First-principles data

We ran DFT-PBEsol on Au2In3Sn(11-20) surface (R3m) (film 7.0 angstroms in thickness) and found that its surface formation energy is 0.68 J m-2. When iron palladium(11-20) surface (P-6m2) (film 6.8 angstroms in thickness) is calculated with DFT-PBE, the surface formation energy is 1.57 J m-2. When HfCuGe(001) surface (I4/mmm) (film 6.7 angstroms in thickness) is calculated with revPBE (remark: doubtful: it includes the strain energy of another functional's geometry), the surface formation energy is 1.62 J m-2. When Ag2CuSn(010) surface (P21/m) (film 4.6 angstroms in thickness) is calculated with RPBE (remark: doubtful: it includes the strain energy of another functional's geometry), the surface formation energy is 0.56 J m-2. When copper monoxide(101) surface (P42/mmc) (film 5.0 angstroms in thickness) is calculated with DFT-PBEsol, the surface formation energy is 0.65 J m-2. When ThCr2Si2-type LaPd2As2(100) surface (film 4.3 angstroms in thickness) is calculated with DFT-r2SCAN (remark: doubtful: it includes the strain energy of another functional's geometry), the surface formation energy is 0.93 J m-2. We ran AM05 on HfTiSi4(010) surface (Amm2) (film 7.2 angstroms in thickness) (remark: doubtful: it includes the strain energy of another functional's geometry) and found that its surface formation energy is 2.24 J m-2. We ran DFT-r2SCAN on the (010) surface of Ti2PtNiSi2 (Pmc21) (7.2 Å film) (remark: doubtful: it includes the strain energy of another functional's geometry) and found that its surface formation energy is 2.55 J m-2. When CaSrF4(11-20) surface (R-3m) (film 4.0 angstroms in thickness) is calculated with DFT-PBEsol, the surface formation energy is 0.50 J m-2. We ran DFT-PBE on niobium monophosphide(110) surface (I41md) (film 12.9 angstroms in thickness) (remark: doubtful: it includes the strain energy of another functional's geometry) and found that its surface formation energy is 2.16 J m-2. When the (11-20) surface of KScSTe (R3m) (4.1 Å film) is calculated with DFT-PBE, the surface formation energy is 0.22 J m-2. When columbite titanium(IV) oxide(100) surface (film 6.8 angstroms in thickness) is calculated with DFT-PBE (remark: doubtful: it includes the strain energy of another functional's geometry), the surface formation energy is 1.19 J m-2. In experiments on TiO2 (rutile, P42/mnm), the mean surface energy is 2.2 J/m² (anhydrous surface). When the (010) surface of Fe2Ni (Immm) (5.1 Å film) is calculated with PET-OMat-S (machine-learned potential), the surface formation energy is 2.40 J m-2. We ran DFT-r2SCAN on beta-copper(I) gallium oxide(100) surface (film 5.3 angstroms in thickness) and found that its surface formation energy is 0.66 J m-2. When Cd2PI(11-20) surface (P3m1) (film 4.3 angstroms in thickness) is calculated with PET-MAD-S 1.6 (machine-learned potential), the surface formation energy is 0.23 J m-2. When MnVP2(100) surface (Pmn21) (film 9.2 angstroms in thickness) is calculated with AM05 (remark: doubtful: it includes the strain energy of another functional's geometry), the surface formation energy is 2.18 J m-2. When Ni3Sn2Sb2(001) surface (C2/m) (film 15.5 angstroms in thickness) is calculated with PET-OMat-S (machine-learned potential), the surface formation energy is 0.63 J m-2. We ran DFT-PBE on Ge4Si3C(11-20) surface (P3m1) (film 7.6 angstroms in thickness) and found that its surface formation energy is 0.72 J m-2. When GaAl2(001) surface (C2/c) (film 11.5 angstroms in thickness) is calculated with DFT (LDA) (remark: doubtful: it includes the strain energy of another functional's geometry), the surface formation energy is 0.91 J m-2. We ran PET-MAD-S 1.6 (machine-learned potential) on sodium lanthanum titanate(100) surface (I-42m) (film 8.2 angstroms in thickness) and found that its surface formation energy is 1.20 J m-2. We ran DFT-PBEsol on the (11-20) surface of SnCd2Se2Te (P3m1) (4.2 Å film) and found that its surface formation energy is 0.20 J m-2. We ran MACE-MPA-0 (machine-learned potential) on SnGeO4(010) surface (P21/c) (film 4.7 angstroms in thickness) and found that its surface formation energy is 0.91 J m-2. We ran DFT-PBEsol on Mg2Ti3O8(100) surface (C2/m) (film 9.7 angstroms in thickness) (remark: doubtful: it includes the strain energy of another functional's geometry) and found that its surface formation energy is 0.65 J m-2. We ran DFT-r2SCAN on In2AlP2As(100) surface (Imm2) (film 4.2 angstroms in thickness) (remark: doubtful: it includes the strain energy of another functional's geometry) and found that its surface formation energy is 0.61 J m-2. When the (100) surface of Cu3Al4 (C2/m) (8.7 Å film) is calculated with DFT-PBE, the surface formation energy is 1.01 J m-2. We ran DFT-PBE on the (110) surface of Mn3Al (Fm-3m) (4.0 Å film) (remark: not the ground state; doubtful: the reference from which the result counts may be unsound) and found that its surface formation energy is 1.82 J m-2. When the (010) surface of Fe3Ni (Cmmm) (5.8 Å film) is calculated with optB86b-vdW (remark: doubtful: it includes the strain energy of another functional's geometry), the surface formation energy is 2.64 J m-2. When β1-trinickel silicide(111) surface (film 6.1 angstroms in thickness) is calculated with DFT (LDA) (remark: doubtful: it includes the strain energy of another functional's geometry), the surface formation energy is 2.38 J m-2. When HfTiSe4(010) surface (P21/m) (film 7.7 angstroms in thickness) is calculated with DFT-PBE, the surface formation energy is 0.37 J m-2. We ran PET-OMat-S (machine-learned potential) on the (11-20) surface of Y2ScAlO6 (P-6m2) (7.0 Å film) and found that its surface formation energy is 1.01 J m-2. We ran MACE-MPA-0 (machine-learned potential) on tetragonal thallium monoselenide(101) surface (film 8.1 angstroms in thickness) and found that its surface formation energy is 0.27 J m-2. When scheelite-type lead tungsten oxide(001) surface (I41/a) (film 11.9 angstroms in thickness) is calculated with WC, the surface formation energy is 0.32 J m-2.